{"compound": "CsCl-type SiRu", "space_group": "Pm-3m", "system": "V_Ru[0], Si-rich limit, 32-atom supercell", "method": "PBEsol", "defect formation enthalpy ΔH_f [eV]": 0.79}
{"compound": "Ba2Sc4HfZrO12", "space_group": "Pm", "method": "MACE-MPA-0 (machine-learned potential)", "speed of sound (shear waves, polycrystal) [km s⁻¹]": 3.322, "Debye temperature (elastic) [K]": 469.6}
{"compound": "Zn4GeSiO8", "space_group": "I-4", "system": "V_O[0] (next to 1 Si), 28-atom supercell, referenced to the pure elements", "method": "MACE-MPA-0 (machine-learned potential)", "defect formation enthalpy ΔH_f [eV]": 5.51}
{"compound": "δ-AuSn(10-10) slab", "system": "film 15.3 angstroms in thickness", "method": "PBEsol", "remark": "doubtful: it includes the strain energy of another functional's geometry", "surface formation energy [J/m2]": 0.65}
{"compound": "CuAu-type NaBi(110) slab", "system": "film 12.2 angstroms in thickness", "method": "PBE", "work function Φ [eV]": 3.53}
{"compound": "TaSe2", "space_group": "P63/mmc", "system": "As_Se, 1 out of 16", "method": "optB88-vdW", "remark": "doubtful: it includes the strain energy of another functional's geometry", "ΔE_sub [eV]": 1.68}
{"compound": "NiPdGe2", "space_group": "Pmn21", "system": "(100) surface, 7.0 Å film", "method": "PBEsol", "density of states within about 0.2 eV of the Fermi energy [states/eV per atom]": 0.455}
{"compound": "PbCdSnTe3", "space_group": "P3m1", "method": "r2SCAN", "V/N [Å³/atom]": 31.7}